{"formula": "N adsorbed on clean Ir(100), coverage 6.8 nm⁻²", "case": "reaction N(g) → N(surface), 1.18 nm² surface cell", "xc": "rev-vdW-DF2//r2SCAN+rVV10", "remark": "r2SCAN+rVV10 missed its lab check", "mean differential reaction energy over the range from zero to this coverage [eV]": -5.35}
{"formula": "Br adsorbed on clean W(110), coverage 4.7 nm⁻²", "case": "reaction 1/2 Br2(g) → Br(surface), 0.85 nm² surface cell", "xc": "r2SCAN+rVV10", "remark": "this method missed its lab check", "mean differential reaction energy over the range from zero to this coverage [eV]": -2.88, "ΔE_r averaged over the coverage interval starting at 3.5 nm⁻² and ending at this coverage [eV]": -2.84}
{"formula": "initially bare rutile TiO2(110), after replacing 7.8 O per nm² by S", "case": "reaction O(surface) + H2S(g) → S(surface) + H2O(g), 1.15 nm² surface cell", "xc": "HSE06//r2SCAN+rVV10", "remark": "not checked against measurements; sensitive to the slab's thickness", "mean differential reaction energy over the range from zero to this coverage [eV]": 0.71, "ΔE_r averaged over the coverage interval starting at 5.2 nm⁻² and ending at this coverage [eV]": 0.75}
{"formula": "Br-exchanged Ge(110):H (one H per top Ge atom) with 2.2 H per nm² converted to Br", "case": "reaction H(surface) + 1/2 Br2(g) → Br(surface) + 1/2 H2(g), 1.36 nm² surface cell", "xc": "rev-vdW-DF2//r2SCAN+rVV10", "remark": "r2SCAN+rVV10 missed its lab check on metals", "mean differential reaction energy over the range from zero to this coverage [eV]": -1.36}
{"formula": "diamond(111), with one H on each top C atom, after replacing 9.1 H per nm² by F", "case": "reaction H(surface) + 1/2 F2(g) → F(surface) + 1/2 H2(g), 0.88 nm² surface cell", "xc": "HSE06//r2SCAN+rVV10", "remark": "r2SCAN+rVV10 missed its lab check on metals", "mean differential reaction energy over the range from zero to this coverage [eV]": -1.87}
{"formula": "GaN(10-10), with one NH2 on each top Ga and one H on each top N, after adsorbing 4.1 HF per nm²", "case": "reaction HF(g) → HF(surface, split or whole), 0.99 nm² cell", "xc": "rev-vdW-DF2//r2SCAN+rVV10", "remark": "not checked against measurements", "mean differential reaction energy over the range from zero to this coverage [eV]": -1.26, "ΔE_r averaged over the coverage interval starting at 2.0 nm⁻² and ending at this coverage [eV]": -1.17}
{"formula": "initially bare α-Al2O3(1-102), after replacing 6.6 O per nm² by 2 Br each", "case": "reaction O(surface) + 2 HBr(g) → 2 Br(surface) + H2O(g), 1.22 nm² cell", "xc": "HSE06//r2SCAN+rVV10", "remark": "not checked against measurements; a rebuilt layer, which a real surface needn't reach", "mean differential reaction energy over the range from zero to this coverage [eV]": -0.32, "ΔE_r averaged over the coverage interval starting at 4.1 nm⁻² and ending at this coverage [eV]": 0.41}
{"formula": "initially clean, unterminated 4H-SiC(11-20) after adsorbing 14.9 nm⁻² of O", "case": "reaction 1/2 O2(g) → O(surface), 1.07 nm² surface cell", "xc": "RPBE//r2SCAN+rVV10", "remark": "r2SCAN+rVV10 missed its lab check on metals; a lower structure may exist; a rebuilt layer, which a real surface needn't reach", "mean differential reaction energy over the range from zero to this coverage [eV]": -3.39, "ΔE_r averaged over the coverage interval starting at 7.5 nm⁻² and ending at this coverage [eV]": -2.92}
{"formula": "rearranged form of α-cristobalite SiO2(101) with NH2, after replacing 1.2 NH2 per nm² by F", "case": "reaction NH2(surface) + 1/2 F2(g) → F(surface) + 1/2 N2(g) + H2(g), 1.63 nm² cell", "xc": "r2SCAN+rVV10", "remark": "not checked against measurements; the surface is metastable, as it has a lower form", "mean differential reaction energy over the range from zero to this coverage [eV]": -2.66}
{"formula": "bare SrO-terminated tetragonal SrTiO3(001) after adsorption of 5.0 HCl per nm²", "case": "reaction HCl(g) → HCl(surface, split or whole), 1.21 nm² surface cell", "xc": "HSE06//r2SCAN+rVV10", "remark": "not checked against measurements; a rebuilt layer, which a real surface needn't reach", "mean differential reaction energy over the range from zero to this coverage [eV]": -2.06, "ΔE_r averaged over the coverage interval starting at 2.5 nm⁻² and ending at this coverage [eV]": -1.80}
{"formula": "Si(111) slab with Br surface coverage of 5.2 atoms per square nanometre, built from the bare (2×2) surface with adatoms and rest atoms", "case": "reaction HBr(g) → Br(surface) + 1/2 H2(g), 1.53 nm² surface cell", "xc": "r2SCAN+rVV10", "remark": "this method missed its lab check on metals; a rebuilt layer, which a real surface needn't reach", "mean differential reaction energy over the range from zero to this coverage [eV]": -1.85}
{"formula": "initially bare Si0.5Ge0.5(100)-p(2×2) with buckled dimers after adsorption of 8.2 H per nm²", "case": "reaction H(g) → H(surface), 1.23 nm² surface cell", "xc": "r2SCAN+rVV10", "remark": "this method missed its lab check on metals; a rebuilt layer, which a real surface needn't reach; one random arrangement of the alloy", "mean differential reaction energy over the range from zero to this coverage [eV]": -3.03}